First-principles data

Task: estimate the r²SCAN+rVV10 result for Ba2GeAs2 [P21/c].
Answer: mean Bader charge (Ba) 1.31 e, mean Bader charge (Ge) -0.08 e and mean Bader charge (As) -1.27 e

Task: estimate the r2SCAN result for MnH4P2O4 [R-3].
Answer: mean Bader basin volume (Mn) 10.0 Å³, mean Bader basin volume (H) 10.8 Å³, mean Bader basin volume (P) 4.9 Å³ and mean Bader basin volume (O) 17.3 Å³

Q: What does r2SCAN give for CuRhCaSr [Amm2]?
A: The mean Bader basin volume (Sr) is 21.2 Å³, the mean Bader basin volume (Ca) is 16.1 Å³, the mean Bader basin volume (Rh) is 34.7 Å³ and the mean Bader basin volume (Cu) is 27.0 Å³.

Q: What does r²SCAN+SOC give for Sr3SF3 [R-3]?
A: The r2SCAN gap with the coupling is 1.13 eV.